Simulation summary

At the LDA + Landauer transport level, Mn substituting for Al at the Σ5 (310)[001] symmetric tilt grain boundary in θ-CuAl2 (areal solute density 1.1 atoms/nm²) (remark: the same calculation in r2SCAN missed its lab check on pure metals' clean boundaries; may include another fault beside the boundary; what a magnetic solute adds depends strongly on the functional; may not be converged) shows a change in specific resistance relative to the clean grain boundary of 0.12 fΩ m², a specific resistance of 0.552 fΩ m², a mean probability of electron backscattering at the interface of 34.8 % and a G/A (Landauer) of 0.6309 ×10¹⁵ S/m². According to PBEsol + Landauer transport, the Σ5 (210)[001] symmetric tilt GB in CsCl-type RuAl with Cl on Al sites (areal solute density 2.51 atoms/nm²) (remark: the same calculation in r2SCAN missed its lab check on pure metals' clean boundaries; may not be converged) has a change in specific resistance relative to the clean grain boundary of 0.040 fΩ m², a specific resistance of 1.74 fΩ m², a mean probability of electron backscattering at the interface of 70.0 % and a G/A (Landauer) of 0.4027 ×10¹⁵ S/m².